Calculated properties

harmonic transition-state theory on rev-vdW-DF2 run on RuH(PF3)2* → RuH(PF3)* + PF3* on Si-precovered (12.3 nm⁻²) Ru/Si-terminated CsCl-type RuSi(110), slab area 0.97 × 10⁻¹⁴ cm² per cell (remark: this method missed its lab check on clean surfaces' barriers; the surface itself rearranges) finished: log10 of the forward rate constant in s⁻¹ at 200 °C = 2.1, log10 of the forward rate constant in s⁻¹ at 300 °C = 4.1, log10 of the forward rate constant in s⁻¹ at 400 °C = 5.5, log₁₀(k_−1/s⁻¹), reverse step, per site with θ = 1 for each reacting adsorbate, T = 300 °C = 7.2
r2SCAN+rVV10 run on zinc-blende-type AlN alloyed with Li and Ti at cation fractions of 8.33% and 16.7%, respectively, zero stress, one Al36Ti8Li4N48 special quasirandom structure (SQS) finished: effective coordination number of N = 3.9, d_mean(N), bond length = 1.903 angstrom
DFT-r2SCAN run on amorphous multicomponent oxide with In, Ga and Zn cations in a mole ratio of 2:1:1, In atom (bonded to 6 O; 2.56 Å from the defect) at interstitial H (charge +1; as a hydroxyl; nearest metals Zn at 2.5 Å, In at 2.6 Å, Zn at 2.7 Å, Ga at 2.9 Å and Zn at 2.9 Å) (remark: not checked against measurements; a learned potential made the glass; includes a lasting rearrangement of the glass; without the cell's charged background, about 0.2 eV higher per unit of positive charge; with the core hole its sign may differ) finished: In 1s binding energy shift in the initial-state approximation, relative to the In mean in the pristine film = 0.14 eV, initial-state In 1s core-level binding energy shift relative to the same atom in the defect-free structure = 0.05 eV
optB86b-vdW run on ZrSe2-supported SnSSe layer (Se-Sn-S upward) in AbC AcB registry, site order bottom to top, uppercase = anion, coherently strained layers (remark: not checked against measurements) finished: absolute VBM position (referenced to the vacuum above) = -5.955 eV, conduction band edge with respect to the vacuum level above the slab = -5.600 eV
DFT-PBEsol run on single Sn adatom on clean AlN(10-10) (remark: the same calculation in r2SCAN+rVV10 missed its lab check on barriers; assumes that the spin changes freely along the path) finished: lowest hopping diffusion barrier = 0.317 eV, surface migration energy by the hopping mechanism, second easiest direction = 1.558 eV
r2SCAN + spin-orbit coupling run on Pd3Be in Cmcm (remark: not checked against measurements) finished: λe-ph = 0.144, a-axis transport EPC constant = 0.131, electron–phonon transport coupling parameter λtr for current along b = 0.139, transport electron-phonon coupling strength λtr for current along c = 0.153, ω_log = 14.2 meV
DFT-HSE06 run on zinc blende ZnS in F-43m, #216, tantalum substituting for zinc (remark: spin-orbit coupling matters here, and is left out; less sure for a partly filled d or f shell; the host's gap may be too narrow) finished: trap level Et − Ev (3+/2+) = 0.67 eV, trap depth Ec − Et (3+/2+) = 2.70 eV, trap level Et − Ev (2+/+) = 1.22 eV, trap depth Ec − Et (2+/+) = 2.16 eV, trap level Et − Ev (+/0) = 2.95 eV, trap depth Ec − Et (+/0) = 0.43 eV
rev-vdW-DF2 run on the reaction Mo(CO)6* → Mo(CO)5* + CO* on Mo(321) precovered with 10.8 H per nm², 1.67 nm² cell (remark: this method missed its lab check on clean surfaces' barriers; it may split as it lands; the saddle has no imaginary mode on a rigid slab) finished: forward activation barrier from the adsorbed reactant = 0.06 eV
r2SCAN+rVV10 run on amorphous SiO2 with one OH group to six Si (modelled as Si36O75H6), reaction Si-OH + H2S → Si-SH + H2O of one molecule with one Si-OH bond, at one 1.62 Å bond picked as typical, with the attacked Si bonded to 4 O, and the leaving O to 1 H and 1 Si at an angle of 114° to the bond (remark: this method missed its lab check on reaction energies; the glass is a bond-switching model) finished: ΔE_rxn (vs. free molecule + empty glass, by-product removed to the gas phase, negative = favourable) = 0.69 eV
optB86b-vdW on r2SCAN geometries run on NbN in P-6m2, Bi migration by the vacancy mechanism, on Nb's site, paired with a vacancy of Nb (remark: not checked against measurements) finished: binding energy of the solute–vacancy pair (positive values mean binding) = 0.62 eV
LAK on r2SCAN geometries run on amorphous In-Ga-Zn oxide (In:Ga:Zn = 1:4:1), In atom (bonded to 6 O; 2.72 Å from the defect) at interstitial H (charge -1; as a hydroxyl; nearest metals Ga at 2.4 Å, In at 2.7 Å, Ga at 3.0 Å, Ga at 3.3 Å and Ga at 3.4 Å) (remark: such values missed their lab check, which had only other elements; a learned potential made the glass; metals trap two of the electrons, and in HSE06 such forms are almost never as stable as charge +1; includes a lasting rearrangement of the glass) finished: ¹¹⁵In nuclear quadrupole coupling constant (C_Q) = 146 MHz
r2SCAN+rVV10 run on Cl-terminated Si(100)-(2×1) (one Cl per dimer atom), surface Si atom (bonded to Cl and 2 Si, and to B of the adsorbate; 1.8 Å below the adsorbate-free surface's top heavy atom) beside reacted BH3 (inserted into a surface Si-Si bond), surface coverage 0.85 nm⁻² (remark: other products may be lower) finished: Si-Cl bond distance = 2.04 angstrom, d_Si-Si = 2.36 angstrom, distance from surface Si to the bonded B atom of the adsorbate = 2.07 angstrom
harmonic transition-state theory on RPBE//rev-vdW-DF2 run on AlH(CH3)2* → AlH(CH3)* + CH3* step on a mixed Al/Sc-terminated Al3Sc(111) slab carrying 4.3 co-adsorbed N(CH3)2 per nm², slab area 1.16 × 10⁻¹⁴ cm² per cell (remark: the barrier may be far too high, as the path may not begin at the reactant's lowest pose; the surface itself rearranges) finished: log10 of the forward rate constant in s⁻¹ at 200 °C = -6.7, log10 of the forward rate constant in s⁻¹ at 300 °C = -3.3, log10 of the forward rate constant in s⁻¹ at 400 °C = -1.0, common logarithm of the reaction probability per surface collision from the gas phase at 300 °C, layer blocking not included = -19.3
DFT-HSE06 run on gallium nitride (GaN), calcium substituting for gallium complexed with manganese substituting for gallium, global-minimum configuration found for each charge state (remark: not checked against measurements) finished: trap level Et − Ev (+/0) = 0.88 eV, pressure derivative of the (+1/0) level position above the valence-band maximum = 4 meV/GPa, pressure coefficient of the energy separation from the (+1/0) level up to the CBM = 34 meV/GPa
r2SCAN on HSE06 geometries run on monoclinic hafnium oxide, fluorine substituting for oxygen complexed with yttrium substituting for hafnium, charge -1, spin 1/2, on the O site with 3 Hf at a mean 2.08 Å, about C1 symmetry, nucleus: Y with 6 O at 2.15 to 2.33 Å and 1 F at 2.24 Å, part of the defect, 4.22 Å from the atom with the most spin finished: Voronoi spin population of the atom = 0.000 electrons
r2SCAN+rVV10 run on a free-standing (001) film of 6 cation layers cut from monoclinic (P21/c) ZrO2, 2×1 cell, bare, doped with 2 N for O and 1 O vacancy per 54 Å² cell, dopants in the outermost cation layer (remark: not checked against measurements) finished: energy to dissolve nitrogen, consuming NH3 and producing H2O = 2.673 eV per N, doping-induced change in the vacuum level difference (dopant-side surface minus opposite surface) = -0.71 eV